{"compound": "KInCl3", "space_group": "R3", "system": "+1% biaxial strain in the (0001) plane, other dimensions held", "method": "DFT (r2SCAN)", "remark": "without LO-TO splitting", "top zone-centre optical mode [cm⁻¹]": 257}
{"compound": "CaV2O4 (calcium vanadium oxide)", "space_group": "Fd-3m", "method": "PET-OMat-S (machine-learned potential)", "remark": "without LO-TO splitting", "top zone-centre optical mode [cm⁻¹]": 634}
{"compound": "RbSrSbCl6", "space_group": "P312", "system": "on the lattice of RbCaSbCl6", "method": "DFT (PBEsol)", "remark": "without LO-TO splitting", "top zone-centre optical mode [cm⁻¹]": 247}
{"compound": "In5P3AsSb", "space_group": "Cm", "system": "+0.75% biaxial strain parallel to (001)", "method": "DFT (PBEsol)", "remark": "without LO-TO splitting", "top zone-centre optical mode [cm⁻¹]": 316}
{"compound": "BaNb2O6 (barium niobium oxide)", "space_group": "C2/m", "system": "-2.4% strain along the [001] axis, no transverse cell relaxation", "method": "SevenNet-l3i5 (machine-learned potential)", "remark": "without LO-TO splitting", "top zone-centre optical mode [cm⁻¹]": 828}
{"compound": "PdNi4AlP", "space_group": "P4/mmm", "method": "DFT (PBEsol)", "remark": "without LO-TO splitting", "top zone-centre optical mode [cm⁻¹]": 405}
{"compound": "MgSe2", "space_group": "R-3m", "system": "+3.6% biaxial strain in the (0001) plane", "method": "DFT (r2SCAN)", "remark": "without LO-TO splitting", "top zone-centre optical mode [cm⁻¹]": 281}
{"compound": "C15 TaV2", "system": "-2% uniaxial strain parallel to [110]", "method": "HISS", "remark": "without LO-TO splitting", "top zone-centre optical mode [cm⁻¹]": 307}